Crystal  Space group  System  Functional  Remark  Result
non-crystalline In–Ga–Zn oxide with [In]:[Ga]:[Zn] = 3:2:1  -  O atom (bonded to 2 Ga and 2 Zn; 3.28 Å from the defect) at interstitial H (charge -1; as H on metal; nearest metals Zn at 1.7 Å, In at 1.8 Å, In at 2.6 Å, In at 3.3 Å and Ga at 3.7 Å)  HSE06 on r2SCAN geometries  such values missed their lab check; a learned potential made the glass; usually not the lowest form at this charge  NQCC C_Q for ¹⁷O 3.83 MHz
iridium  Fm-3m  brittle cleavage along a (111) sheet of Zn solutes occupying Ir lattice sites, 3.91 Zn per nm² or 1 per 4 primitive cells of the plane, neutral cell, cut between atomic planes 2.22 Å apart  DFT-r2SCAN  -  rigid decohesion energy at an opening of 0.25 Å 0.521 J/m^2; rigid decohesion energy at an opening of 0.45 Å 1.288 J/m^2; rigid decohesion energy at an opening of 0.65 Å 2.071 J/m^2; rigid decohesion energy at an opening of 0.9 Å 2.910 J/m^2; rigid decohesion energy at an opening of 1.4 Å 4.011 J/m^2; rigid decohesion energy at an opening of 2.2 Å 4.721 J/m^2
the gas-phase dissociative ionization e⁻ + ScEt2(NH2) → ScEt(NH2)⁺ (rearranged) + C2H5 + 2 e⁻  -  -  ωB97M-V//ωB97X-D3(BJ)  not checked against measurements  thermochemical threshold at 0 K 8.33 eV
quartz-type germanium dioxide  -  Hf_Ge–Si_Ge complex, charge +1, spin 1/2, about C1 symmetry, nucleus: Ge with 4 O at 1.73 to 1.74 Å, 4.4 Å from the atom with the most spin  r2SCAN on HSE06 geometries  HSE06, which gave the structure, may spread the hole too far; the isotropic part lacks core polarization  ⁷³Ge isotropic HF parameter a 2.44 MHz; b(⁷³Ge) (hyperfine tensor with A∥ = a + 2b) -0.03 MHz
surface-bound atomic hydrogen on molybdenum (111)  -  1.9 H atoms/nm², most stable site  rev-vdW-DF2  -  height of H relative to the top atomic plane of the clean surface 1.01 Å; d_min(H–Mo) 1.88 Å; QTAIM charge of H -0.43 e
anatase titanium dioxide  -  F_O–Mg_Ti complex, charge 0, spin 1/2, about C2v symmetry, nucleus: F with 1 Mg at 2.08 Å and 2 Ti at 2.08 Å, part of the defect, 4.25 Å from the atom with the most spin  PBEsol on HSE06 geometries  this charge is never the stable one  Voronoi spin population of the atom 0.000 electrons
silicon nitride  -  N primary knock-on atom (PKA), β-Si3N4 structure, on a threefold axis, bonded to 3 Si, 182-atom cell at 0 K, kicked about 3° off the line of one of its bonds, towards that neighbour, 3° from pointing at a bonded neighbour, 87° from the c axis, on a line that passes 0.1 Å from the Si atom 1.7 Å ahead, one trajectory after a recoil of 51.4 eV  PBEsol on r2SCAN geometries  not checked against measurements  highest potential energy of any trajectory frame, referenced to the ideal crystal 38.09 eV
gaseous CrCp(CO)2(NO)⁺  -  doublet, cation of: dicarbonyl(cyclopentadienyl)(nitrosyl)chromium  ωB97X-D3(BJ)  -  largest angle subtended at Cr by C and N 95 °; Cp–Cr–N bond angle 125 °
SiO2(101) (α-cristobalite, 4.9 single silanols/nm²)  -  band of the O-H stretch of weakly hydrogen-bonded OH bonded to Si (one mode per cell) at the reacting site before the step O-Hf(C5H5)(NMe2)(OH)* + H2O → O-Hf(C5H5)(OH)2* + HNMe2 (earlier: HfCp(NMe2)3 binds at O-H and loses NMe2 as HNMe2, then H2O replaces the grafted group's NMe2 with OH, releasing HNMe2), 1.6 nm² cell  r2SCAN+rVV10  such values missed their lab check in r2SCAN+rVV10  band position (harmonic approximation) 3675 cm-1; harmonic vibrational frequency upon H-to-D isotopic substitution 2678 cm-1
a bilayer of GaSe-type Ga2SeTe (Te-Ga-Ga-Se from the bottom) on GaSe-type Ga2SeTe (Se-Ga-Ga-Te from the bottom) sliding from AbbA BccB to AbbA CaaC stacking  -  sites lettered from the bottom, anions in capitals  DFT (LDA)  the same calculation in r2SCAN+rVV10 missed its lab check  Frenkel–Kontorova width of a shear-type domain wall 3.80 nm
interstitial Ni in amorphous GeSe  -  charge +1, mean over cells' lowest sites  DFT-r2SCAN  this method missed its lab check; a learned potential made the glass; charge or spin leaves the guest in some cells  shortest Ni–X distance (X = any atom) 2.30 Å
bare Si(001)-(2×1) surface, biaxial strain +1.5%  -  reaction SiH3CH3(g) → SiH2CH3* + H* (dissociative adsorption) at the two atoms of one dimer (bare Si and bare Si), 2.44 nm² cell  HSE06-D3(BJ)//r2SCAN+rVV10  not checked against measurements  precursor-state adsorption energy before reaction (negative = bound) -0.75 eV
reaction 3 MoI4(g) + 2 SiH3N(CH3)2(g) → Mo3Si(s) + SiI4(g) + 2 CH3NCH2(g) + 8 HI(g)  -  -  r2SCAN+rVV10//rev-vdW-DF2  this method missed its lab check, putting depositions too far uphill  electronic contribution to the reaction energy 3.03 eV; free energy change of the reaction at 200 °C, 1 bar of each gas -1.02 eV; free energy change of the reaction at 300 °C, 1 bar of each gas -1.72 eV; free energy change of the reaction at 400 °C, 1 bar of each gas -2.43 eV
zircon-type hafnium silicate  -  F_O–P_Si complex, charge -4, C1 symmetry, local vibrational mode: the 2nd highest of 3, mostly of atoms other than the defect's P and F, in a phonon gap  PBEsol at r2SCAN's lattice  its lab check passed, but had no case like this; may lie within the host's longitudinal optical band  harmonic wavenumber ν̃ 691 cm-1
Ta2O5 (amorphous, 4.7 surface OH per nm²)  -  Zr atom (in C9H24N3Zr; bonded to 3 N, and to 2 O of the surface) of the adsorbed product of the step O-H* + Zr(NEtMe)4 → O-Zr(NEtMe)3* + HNEtMe, coverage 0.79 per nm²  PBEsol ΔSCF on r2SCAN+rVV10 geometries  not checked against measurements; one small patch, and a learned potential made the glass; the surface is metastable, as it has a lower form; the product may have lower forms; less sure for a transition metal in a compound  core-level Zr 3d5/2 binding-energy shift (relative to Zr bonded to 4 N in gaseous Zr(NEtMe)4) 0.12 eV
HfSSe-on-GaSe heterobilayer in the AbbA CbA stacking, HfSSe planes S-Hf-Se bottom to top  -  sites lettered from the bottom, anions in capitals, strained to a common lattice  optB86b-vdW  not checked against measurements  Δφ (electrostatic potential in vacuum, above minus below) -42.1 mV; rigid-layer shear mode frequency 14.3 cm-1; wavenumber of the rigid-layer breathing mode 26.9 cm-1
glassy Nb2O5  -  one triplet O2 molecule, at one cell's lowest site, centred 2.83 Å from the nearest atom of the undisturbed glass, closest contact O to Nb 2.82 Å  rev-vdW-DF2 on r2SCAN+rVV10 geometries  not checked against measurements; a learned potential made the glass; the search can miss sites where the gas takes an electron or reacts  incorporation energy relative to the isolated gas species (negative if bound) -0.30 eV
cubic BAs  F-43m  Si on B's site next to interstitial H, charge 0, C3v symmetry, local vibrational mode: the 2nd highest of 4, a bend or wag of H across its bond to Si, 2-fold degenerate  DFT-r2SCAN  -  harmonic wavenumber ν̃ 1097 cm-1; harmonic mode frequency ω (64-site supercell, Brillouin zone sampled at one point) 1109 cm-1; ω_harm (defect H → D) 783 cm-1
hexagonal La2O3, clean (0001) surface  -  ordered monolayer of the sulfonic acid C18H38O3S (R-SO3H → RSO3* + H*, R = octadecyl, H* on a surface anion)  r2SCAN+rVV10 on rev-vdW-DF2 geometries  not checked against measurements; a small difference, which magnifies errors; at one density or more, includes a rearrangement of the surface  ΔE per added molecule (2.99 → 3.74 molecules/nm², ΔE < 0 favorable) -4.2 eV; ΔE per added molecule (3.74 → 4.99 molecules/nm², ΔE < 0 favorable) -0.8 eV
unmodified AlN (10-10) surface  -  ordered monolayer of the sulfonic acid C4H10O3S (R-SO3H → RSO3* + H*, R = butyl, H* on a surface anion), 2.59 molecules per nm², 2 per cell  rev-vdW-DF2  -  tail gauche bond count 0 per cell; average number of bonds between adsorbate and surface, N_b 2 per molecule; mean d(O_mol–Al_surf) 1.87 Å
ditungsten carbide  P-31m  migration of the fluorine interstitial, at the highest saddle for diffusion within the (001) plane, F next to 6 W and 3 C  DFT-r2SCAN  -  partial charge on fluorine from Bader analysis -0.85 e; volume of the F atom's Bader basin 7.9 Å^3
amorphous In-Ga-Zn oxide (In:Ga:Zn = 1:4:1)  -  O atom (bonded to 1 In, 1 Ga and 2 Zn; 3.13 Å from the defect) at interstitial H (charge -1; as a hydroxyl; nearest metals Ga at 2.4 Å, Ga at 2.6 Å, Zn at 2.7 Å, Ga at 2.8 Å and In at 3.0 Å)  DFT-r2SCAN  not checked against measurements; a learned potential made the glass; it may ionize in a larger cell; metals trap two of the electrons, and in HSE06 such forms are almost never as stable as charge +1; without the cell's charged background, about 0.2 eV higher per unit of positive charge; with the core hole its sign may differ  initial-state O 1s binding energy relative to the average for oxygen in the defect-free film -0.01 eV; O 1s BE shift (initial state only, same atom, defective minus pristine) -0.01 eV
hexagonal boron nitride  -  B_N–B_N complex, at the measured lattice, charge 0  DFT-r2SCAN  -  net atomic charge from Bader analysis for one B atom 3.9 Å from the center of the defect 2.22 e
Cl diffusion along the coincidence interface of W(001) with TiN(001)  -  matched at 8:9 surface cells, rotated by 45°, TiN strained by -0.2% and -0.2%  RPBE  the same calculation in r2SCAN missed its lab check; an idealized interface  segregation energy referenced to the solute's lowest-energy site in bulk W (negative values favor segregation) -3.74 eV
Mn-decorated (11-24)[1-100] symmetric tilt grain boundary in hcp Ru  -  substituting for Ru, 1.55 solute atoms per nm²  DFT-PBEsol  -  manganese solute magnetic moment 3.04 μ_B
amorphous In-Ga-O with In:Ga = 2:1  -  H atom (of a hydroxyl; nearest O at 0.981 and 1.80 Å; its O has In at 2.09 Å (which has 5 O), In at 2.12 Å (6 O)) at an O vacancy holding two H (charge +2; as one H on metal and a hydroxyl; the missing O was bonded to 2 In and 2 Ga; nearest metals Ga at 1.9 Å, In at 2.2 Å, In at 2.3 Å, Ga at 3.3 Å and Ga at 3.5 Å)  HSE06 on r2SCAN geometries  such values missed their lab check, which had only other elements; a learned potential made the glass  ²H quadrupole coupling constant C_Q 0.243 MHz; η_Q 0.07
iridium oxide  P4_2/mnm  P_i defect, under 1 bar of P2, if no compound forms  PBEsol on rescaled r2SCAN geometries  not checked against measurements  common logarithm of the equilibrium P-to-host atom ratio in solid solution at 100 °C -23.1; common logarithm of the equilibrium P-to-host atom ratio in solid solution at 400 °C -15.2; common logarithm of the equilibrium P-to-host atom ratio in solid solution at 800 °C -11.5
wurtzite AlN with Li on 8.33% of the cation sites and Hf on 16.7% of the cation sites  -  stress-free, one quasi-random Al36Hf8Li4N48 cell, lowest unconstrained path found for polarization reversal in 48 formula units  r2SCAN+rVV10  not checked against measurements  polarization switching barrier 67.4 meV per formula unit
bare GaN(10-10)  -  ordered monolayer of the carboxylic acid C11H5F17O2 (R-COOH → RCOO* + H*, R = 1H,1H,2H,2H-perfluorodecyl, H* on a surface anion), 3.04 molecules per nm², 1 per cell  BEEF-vdW on rev-vdW-DF2 geometries  not checked against measurements  per-molecule reaction energy ΔE_r (from the uncoated surface and gaseous reactant, ΔE_r < 0 favorable) -4.17 eV
amorphous In-Ga oxide (In:Ga = 1:2)  -  O atom (bonded to 1 In and 2 Ga; 3.50 Å from the defect) at an O vacancy (charge +2; the missing O was bonded to 1 In and 2 Ga; nearest metals In at 2.4 Å, Ga at 2.5 Å, Ga at 2.6 Å, Ga at 2.8 Å and Ga at 3.2 Å)  DFT-r2SCAN  not checked against measurements; a learned potential made the glass; includes a lasting rearrangement of the glass; without the cell's charged background, about 0.2 eV higher per unit of positive charge; with the core hole its sign may differ  initial-state O 1s binding energy relative to the average for oxygen in the defect-free film -0.12 eV; O 1s BE shift (initial state only, same atom, defective minus pristine) 0.11 eV
the reaction cyclo[CH2CH2CH2CH2CH]* → cyclo[CH2CH2CH2CHCH]* + H* on Si/Ti-terminated C54-TiSi2(131) (axes a < b < c)  -  -  optB88-vdW//rev-vdW-DF2  the same calculation in rev-vdW-DF2 missed its lab check  intrinsic activation energy of the surface step, from the adsorbed reactant 0.67 eV
the gas-phase abstraction Sb(N(CH3)2)3 + H → Sb(CH3NCH2)(N(CH3)2)2 + H2  -  -  ωB97X-D3(BJ)  -  S(products) − S(reactants) at 298 K and 1 bar 30.9 J/(mol K); reaction zero-point energy change ΔE_ZPE -10.3 kJ mol⁻¹